Calculated properties

Compound  System  Method  Remark  Result
a free-standing (001) film of 6 cation layers cut from polar orthorhombic (Pca21) Hf0.5Zr0.5O2  polar axis c, Hf and Zr in alternate planes, 1×2 cell, with 2 × (OH⁻ added on the positive face and H⁺ added on the negative face), doped with 1 Ge for Hf per 53 Å² cell, dopants in the outermost cation layer at the polarization's positive face  LDA on r2SCAN+rVV10 geometries  not checked against measurements  Ge dopant formation energy with rutile GeO2 as source and monoclinic HfO2 as sink -0.359 eV per Ge
vacuum-separated ZrO2 (101) slab containing 6 cation planes and constructed from the tetragonal structure (space group P42/nmc)  indexed on a 3.6 × 3.6 × 5.2 Å cell, bare, doped with 1 Ge for Zr per 45 Å² cell, dopants in the outermost cation layer  one-shot HSE06 on r2SCAN+rVV10 orbitals and geometries  not checked against measurements  Ge dopant formation energy with rutile GeO2 as source and monoclinic ZrO2 as sink 0.237 eV per Ge